First-principles data

the study of adsorption in BEEF-vdW (on RPBE's structures) gives a (131)-oriented surface of TiV2C3 (space group C2/m) a spread of the adsorption energy of H over BEEF-vdW's ensemble of 0.10 eV.
the study of adsorption in BEEF-vdW (on RPBE's structures) predicts that a (011)-oriented surface of orthorhombic PtGe (slab: large) has a spread of the adsorption energy of H over BEEF-vdW's ensemble of 0.06 eV, a spread of the adsorption energy of CO over BEEF-vdW's ensemble of 0.15 eV and a spread of the adsorption energy of H less that of CO over BEEF-vdW's ensemble of 0.13 eV.
the study of adsorption in BEEF-vdW (on RPBE's structures) predicts that the (100) surface of PdCu3Zn2 (space group C2/m) (slab: large) has a spread of the adsorption energy of H over BEEF-vdW's ensemble of 0.10 eV, a spread of the adsorption energy of CO over BEEF-vdW's ensemble of 0.12 eV and a spread of the adsorption energy of H less that of CO over BEEF-vdW's ensemble of 0.06 eV.
the study of adsorption in BEEF-vdW (on RPBE's structures) gives a (001)-oriented surface of Cs6RhPd23Te12 (space group Cm) a spread of the adsorption energy of H over BEEF-vdW's ensemble of 0.13 eV.
the study of adsorption in BEEF-vdW (on RPBE's structures) predicts that a (230)-oriented surface of Ti3Ge2Si (space group Pnma) (slab: large) has a spread of the adsorption energy of H over BEEF-vdW's ensemble of 0.07 eV, a spread of the adsorption energy of N over BEEF-vdW's ensemble of 0.24 eV and a spread of the adsorption energy of H less that of N over BEEF-vdW's ensemble of 0.22 eV.
the study of adsorption in BEEF-vdW (on RPBE's structures) predicts that a (120)-oriented surface of ordered TiGe0.5Si0.5 (space group Pmn2_1) (slab: large) has a spread of the adsorption energy of H over BEEF-vdW's ensemble of 0.06 eV.
the study of adsorption in BEEF-vdW (on RPBE's structures) gives a (001)-oriented surface of HfVS3 (space group C2/m) (slab: large) a spread of the adsorption energy of H over BEEF-vdW's ensemble of 0.16 eV, a spread of the adsorption energy of N over BEEF-vdW's ensemble of 0.24 eV and a spread of the adsorption energy of H less that of N over BEEF-vdW's ensemble of 0.13 eV.
the study of adsorption in BEEF-vdW (on RPBE's structures) gives a (0001)-oriented surface of YAu3Zn2 (space group P-3m1) a spread of the adsorption energy of H over BEEF-vdW's ensemble of 0.11 eV, a spread of the adsorption energy of CO over BEEF-vdW's ensemble of 0.10 eV and a spread of the adsorption energy of H less that of CO over BEEF-vdW's ensemble of 0.10 eV.
the study of adsorption in BEEF-vdW (on RPBE's structures) predicts that a (01-18)-oriented surface of Zr4CN3 (space group R-3m) has a spread of the adsorption energy of H over BEEF-vdW's ensemble of 0.22 eV, a spread of the adsorption energy of N over BEEF-vdW's ensemble of 0.13 eV and a spread of the adsorption energy of H less that of N over BEEF-vdW's ensemble of 0.26 eV.
the study of adsorption in BEEF-vdW (on RPBE's structures) gives a (0001)-oriented surface of Pt3Cu5 (space group P6_3/mmc) (slab: large) a spread of the adsorption energy of H over BEEF-vdW's ensemble of 0.10 eV, a spread of the adsorption energy of CO over BEEF-vdW's ensemble of 0.32 eV and a spread of the adsorption energy of H less that of CO over BEEF-vdW's ensemble of 0.27 eV.
the study of adsorption in BEEF-vdW (on RPBE's structures) gives a (010)-oriented surface of ZrGaGe2 (space group Cmcm) (slab: large) a spread of the adsorption energy of H over BEEF-vdW's ensemble of 0.08 eV, a spread of the adsorption energy of OH over BEEF-vdW's ensemble of 0.15 eV and a spread of the adsorption energy of H less that of OH over BEEF-vdW's ensemble of 0.09 eV.
the study of adsorption in BEEF-vdW (on RPBE's structures) predicts that the (103) surface of ScTa2C3 (space group Immm) (slab: large) has a spread of the adsorption energy of H over BEEF-vdW's ensemble of 0.11 eV.
the study of adsorption in BEEF-vdW (on RPBE's structures) gives a (10-11)-oriented surface of Pt3Te2 (space group R32) (slab: large) a spread of the adsorption energy of H over BEEF-vdW's ensemble of 0.11 eV, a spread of the adsorption energy of OOH over BEEF-vdW's ensemble of 0.34 eV and a spread of the adsorption energy of H less that of OOH over BEEF-vdW's ensemble of 0.24 eV.
the study of adsorption in BEEF-vdW (on RPBE's structures) predicts that a (010)-oriented surface of Nb6Si5 (space group Ccce) (slab: large) has a spread of the adsorption energy of H over BEEF-vdW's ensemble of 0.05 eV.
the study of adsorption in BEEF-vdW (on RPBE's structures) gives a (10-10)-oriented surface of Li2Zr3Sn3N (space group P6_3/mcm) (slab: large) a spread of the adsorption energy of H over BEEF-vdW's ensemble of 0.16 eV.
the study of adsorption in BEEF-vdW (on RPBE's structures) predicts that a (001)-oriented surface of CaCo2P2 (space group I4/mmm) has a spread of the adsorption energy of H over BEEF-vdW's ensemble of 0.16 eV, a spread of the adsorption energy of N over BEEF-vdW's ensemble of 0.20 eV and a spread of the adsorption energy of H less that of N over BEEF-vdW's ensemble of 0.11 eV.